amorphous Al$_2$O$_3$ with 7.2 OH/nm², reaction OH* + HCOOH → O2CH* + H2O, surface cell area 1.11 nm² / r2SCAN+rVV10 (remark: one patch of a glass that a learned potential made; other bonds change too; the slab has a lower form) / length of the new Al-O bond in the product 1.85 Å